Simulation summary

- gas-phase dissociation Ta(NEt2)3 → Ta(NEt2)2 + NEt2: B2GP-PLYP-D3(BJ)//ωB97X-D3(BJ) (remark: not checked against measurements) bond cleavage energy at 0 K 3.78 eV
- SnH2(NH3)(g) dissociating to SnH2(g) and NH3(g): ωB97M-V//ωB97X-D3(BJ) (remark: not checked against measurements) bond cleavage energy at 0 K 0.80 eV
- gas-phase dissociation ZnEt(OMe) → Zn(OMe) + C2H5: CCSD(T)//ωB97X-D3(BJ) (remark: not checked against measurements) bond cleavage energy at 0 K 3.09 eV
- gas-phase dissociation BMe(NH3) → B(NH3) + CH3: B2GP-PLYP-D3(BJ)//ωB97X-D3(BJ) (remark: not checked against measurements) bond cleavage energy at 0 K 3.65 eV
- the gas-phase dissociation FeF(CO)4 → Fe(CO)4 + F: ωB97M-V//ωB97X-D3(BJ) (remark: not checked against measurements; a ground state's spin is unsure) bond cleavage energy at 0 K 3.97 eV
- the gas-phase dissociation ZrCpMe → ZrCp + CH3: CCSD(T)//ωB97X-D3(BJ) (remark: not checked against measurements; a ground state's spin is unsure) bond cleavage energy at 0 K 3.15 eV
- the gas-phase dissociation SnF(NH2)2 → SnF(NH2) + NH2: ωB97M-V//ωB97X-D3(BJ) (remark: not checked against measurements) bond cleavage energy at 0 K 1.11 eV
- gas-phase dissociation PtMe(cod) → PtMe + cod, cod: 1,5-cyclooctadiene: PBE0-D3(BJ)//ωB97X-D3(BJ) (remark: not checked against measurements) bond cleavage energy at 0 K 2.26 eV
- gas-phase dissociation SiCpCl → SiCp + Cl: B2GP-PLYP-D3(BJ)//ωB97X-D3(BJ) (remark: not checked against measurements) bond cleavage energy at 0 K 4.50 eV
- gas-phase dissociation GaCl2(SMe) → GaCl(SMe) + Cl: PBE0-D3(BJ)//ωB97X-D3(BJ) (remark: not checked against measurements) bond cleavage energy at 0 K 4.16 eV
- loss of one Cd atom from Cd(OH) to give OH in the gas phase: ωB97M-V//ωB97X-D3(BJ) (remark: not checked against measurements) bond cleavage energy at 0 K 1.41 eV
- gas-phase dissociation SiMe2(OSiMe3)2 → (CH3)2SiOSi(CH3)2OSi(CH3)3 + CH3, parent molecule: octamethyltrisiloxane: PBE0-D3(BJ)//ωB97X-D3(BJ) (remark: not checked against measurements) bond cleavage energy at 0 K 3.85 eV
- the gas-phase dissociation MoO2(NH2) → MoO(NH2) + O: r²SCAN-D4//ωB97X-D3(BJ) (remark: not checked against measurements) bond cleavage energy at 0 K 6.78 eV
- the gas-phase dissociation SiF2(NH2)2 → SiF2(NH2) + NH2: B2GP-PLYP-D3(BJ)//ωB97X-D3(BJ) (remark: not checked against measurements) bond cleavage energy at 0 K 4.98 eV
- InH(OH) + H channel of gas-phase InH2(OH) dissociation: r²SCAN-D4//ωB97X-D3(BJ) (remark: not checked against measurements) bond cleavage energy at 0 K 2.80 eV
- gas-phase dissociation MoCl5(NHMe2) → MoCl4(NHMe2) + Cl: ωB97M-V//ωB97X-D3(BJ) (remark: not checked against measurements) bond cleavage energy at 0 K 1.60 eV